amorphous phase of In-Ga-Zn-O with 1:3:6 cation stoichiometry, Zn atom (bonded to 4 O; 2.77 Å from the defect) at interstitial H (charge +1; as a hydroxyl; nearest metals Zn at 2.3 Å, Zn at 2.4 Å, Zn at 2.8 Å, Zn at 2.9 Å and In at 2.9 Å) by DFT-r2SCAN (remark: such values missed their lab check; a learned potential made the glass) -> nuclear quadrupole coupling constant C_Q of ⁶⁷Zn 19.6 MHz, electric field gradient asymmetry parameter 0.12
near-interface N vacancy complexed with 2 H atoms at Al₂O₃/Al₀.₂₅Ga₀.₇₅N(0001), d = 1.5 Å into Al₀.₂₅Ga₀.₇₅N, interface 1: Ga-polar Al₀.₂₅Ga₀.₇₅N(0001)/Al₂O₃ by DFT-r2SCAN (remark: one site in one model; the defect moves or rebonds away from this site; not checked against measurements) -> binding energy (positive if bound) relative to 2 separate atoms of interstitial H 5.0 Å into the Al0.25Ga0.75N (Fermi level at the CBM of Al0.25Ga0.75N) 2.95 eV
amorphous SiO₂ with 4.1 × 10¹⁴ OH groups/cm², reaction O-H* + Zr(NMe2)4 → O-Zr(NMe2)3* + HNMe2 (first ligand exchange), 1.45 nm² supercell by HSE06-D3(BJ)//r²SCAN+rVV10 (remark: r2SCAN+rVV10 missed its lab check on barriers; a higher saddle may lie on the way; a lower path may exist; one patch of a glass that a learned potential made; other bonds change too; the saddle covers only a later part of the step; the saddle covers only part of the step) -> reverse barrier from the adsorbed products 0.16 eV
α-alumina, pair made of gallium at the aluminum position and zinc at the aluminum position, charge 0, spin 1/2, about C1 symmetry, nucleus: Zn with 5 O at 1.91 to 2.16 Å, part of the defect, 2.26 Å from the atom with the most spin by DFT-HSE06 (remark: HSE06, which gave the structure, may spread the hole too far) -> ⁶⁷Zn electric quadrupole coupling e²qQ/h 25.8 MHz, asymmetry parameter η 0.18, Voronoi spin population of the atom 0.057 electrons, spin-up minus spin-down s occupation in the atom's PAW sphere -0.008 electrons, spin-up minus spin-down p occupation in the atom's PAW sphere -0.011 electrons, d-orbital spin population in the atom's PAW sphere 0.077 electrons